Computed values

PBE predicts that CoCu [#156] (-0.75% biaxial strain in the (0001) plane) has a net moment of 0.8 μB/atom.